Calculated properties

With r2SCAN on HSE06 geometries, we obtain for F in an interstitial position complexed with C in an interstitial position in diamond cubic Si (charge 0, spin 1/2, about Cs symmetry, nucleus: Si with 4 Si at 2.34 to 2.36 Å, 3.32 Å from the atom with the most spin, mean of 2 alike) (remark: sensitive to the k-mesh) a net spin on the atom (in its Voronoi cell) of 0.033 electrons.
With PBEsol on HSE06 geometries, we obtain for interstitial Mo in monoclinic HfO2 [P21/c] (charge +2, spin 1, about Ci symmetry, nucleus: Mo with 6 O at 2.05 to 2.37 Å and 2 Hf at 2.56 Å, part of the defect and with the most spin) (remark: the ground state is unsure) a net spin on the atom (in its Voronoi cell) of 1.426 electrons.
With DD-PBE0 on HSE06 geometries, we obtain for a silicon–carbon divacancy in 4H-SiC (4H polytype, charge 0, spin 1, on the hexagonal site of Si and the quasi-cubic site of C, about Cs symmetry, nucleus: Si with 4 C at 1.83 to 1.91 Å, 1.83 Å from the atom with the most spin, mean of 2 alike, the highest in isotropic coupling's size of 3 such) (remark: the ground state is unsure) a net spin on the atom (in its Voronoi cell) of 0.008 electrons.